DFT results

crystal, symmetry, system, experimental value, theory, remark, CBM effective mass [m_e]
nickel phosphorus triselenide, R3, +0.75% biaxial strain in the (0001) plane, -, rev-vdW-DF2, doubtful: the gap is so narrow that the bands may be inverted, 0.58
Ba2ZrTiO6, Fm-3m, "-1.5% uniaxial strain along [111], other dimensions held", -, PBE, doubtful: the result may have an error that comes from the set-up or the analysis, 0.62
Li9P2N, R-3m, "+3% biaxial strain in the (10-10) plane, other dimensions held", -, GLLB-SC, doubtful, 0.45
zirconium oxide sulfide, I-4m2, -, -, PBEsol, doubtful: the gap is so narrow that the bands may be inverted, 0.17
LiI, P63mc, -1.5% biaxial strain in the (0001) plane, -, GLLB-SC, -, 0.35
ferroelectric orthorhombic zirconium(IV) oxide, -, -3% biaxial strain in the (001) plane, -, PBEsol, -, 1.05
Na3LiZn2S4, Imm2, at 5 GPa, -, LDA, -, 0.24
4H-elemental silicon, -, -, Si (phase not stated): electron mass 0.19 m_e (light electrons (smaller of two masses)), PBEsol, -, 0.30
ordered In0.625Al0.375N, C2/m, +1% biaxial strain in the (010) plane, -, r2SCAN, -, 0.16
rutile titanium(IV) oxide, -, +2.4% biaxial strain in the (110) plane, "unstrained TiO2 (anatase, I41/amd): electron mass 1 m_e (approximate)", PBE, doubtful, 0.88
beta-sodium acid sulfate, -, +3.6% shear strain between [100] and [010], -, r2SCAN, -, 0.55
LaZnPO, P4/nmm, -, -, LDA, -, 0.24
ScB2N3, Fmm2, -, -, rev-vdW-DF2, -, 0.52
PbTi2SnO6, P4/mmm, -, -, PBE, doubtful, 0.64
lanthanum orthoniobate, P-4m2, on the lattice of LuNbO4, -, r2SCAN, -, 0.76
rhombohedral CsGeBr3, R3m, on the lattice of CsGeCl3, -, PBE, -, 0.17
MgZnSi2O6, Pmc21, -, -, PBE, -, 0.35
Y2ZnO4, R3m, -, -, PBE, -, 0.39
hexagonal boron nitride, -, -1.2% biaxial strain in the (0001) plane, -, vdW-DF-cx, -, 0.45
KNbSe3, R3m, -, -, r2SCAN, -, 0.43
Na4SeSO8, F222, -1.2% uniaxial strain along [100], -, r2SCAN+D3(BJ), -, 0.65
cubic Ca3PCl3, -, -, -, r2SCAN, -, 0.46
lutetium orthoniobate, P21, -, -, PBE, -, 1.78
PbSnSTe, R3m, -, -, PBE, doubtful: the gap is so narrow that the bands may be inverted, 0.13
YSc4GaN6, Cm, "+1% biaxial strain in the (100) plane, other dimensions held", -, r2SCAN, -, 0.31
CdF2, -, sheet, -, rSCAN, -, 0.54
K3BiSbCl9, P3m1, -, -, RPBE, -, 0.94
Ge2HfZrO6, P4/mmm, -, -, PBE, doubtful, 0.29
ordered AlSb0.75As0.25, Amm2, -, -, PBE+D2, -, 0.09
ordered Sn0.1Si0.4Ge0.5, I-4, +0.5% uniaxial strain along [001], -, GLLB-SC, -, 0.27
LaY2LuO6, P3m1, -, -, PBE, -, 1.67
Zr3Ge3N8, Imm2, -, -, PBEsol, -, 0.26